{"compound": "CuPt-type In0.5Ga0.5P", "system": "Sn_In defect, in the growth limit that most favours this defect", "method": "r2SCAN with HSE06 band edges", "defect formation energy E^f for a mid-gap Fermi level [eV]": -0.06}